Simulation summary

With PBE+D3(BJ), we obtain for rhombohedral Sc2Se2Te (#160) (under biaxial strain of -1.5% in the (0001) plane, other dimensions fixed) an average nearest-neighbor distance of 2.713 Å, a minimum first-shell distance around Te of 2.792 Å and a d_max from Te to its first coordination shell of 2.792 Å. Calculations on trigonal BAsO4 (#152) (fixed BPO4 cell) with r²SCAN yield an average nearest-neighbor distance of 1.494 Å and a mean bond length between the As site and its 4 nearest neighbours of 1.679 Å.